α-cristobalite SiO2(101) with 4.9 single silanols per nm², band of the O-H stretch of hydrogen-bonded OH bonded to Ge (the higher in wavenumber of 2 such; one mode per cell) at the reacting site before the step Ge-O-H* + HfCl4 → Ge-O-HfCl3* + HCl (earlier: GeCl4 binds at O-H and loses Cl as HCl, then H2O replaces the grafted group's Cl with OH, releasing HCl (three times)), 1.6 nm² cell | r2SCAN+rVV10 (remark: such values missed their lab check in r2SCAN+rVV10) | harmonic wavenumber: 3511 cm-1 | harmonic wavenumber with D in place of H: 2559 cm-1
hydroxylated monoclinic HfO2(-111), with 2.3 terminal OH and 2.3 bridging OH per nm², band of the rock of CH3 bonded to In (the higher in wavenumber of 2 such; 2 modes per cell) at the reacting site after the step O-H* + InMe3 → O-InMe2* + CH4, 1.3 nm² cell | r2SCAN+rVV10 (remark: such values missed their lab check in r2SCAN+rVV10; noisy force constants; the product may have lower forms) | harmonic wavenumber (intensity-weighted mean): 722 cm-1 | harmonic wavenumber with D in place of H: 549 cm-1
β-Si3N4(0001) with 6.0 NH2/nm² and 6.0 NH/nm², band of the antisymmetric N-C stretch of CH3 bonded to N (mixed with the rock of CH3 bonded to N; 2 modes per cell) at the reacting site after the step N-H* + HfCp(NMe2)3 → N-Hf(C5H5)(NMe2)2* + HNMe2, 1.5 nm² cell | rev-vdW-DF2 (remark: such values missed their lab check in r2SCAN+rVV10; the product may have lower forms) | harmonic wavenumber (intensity-weighted mean): 1130 cm-1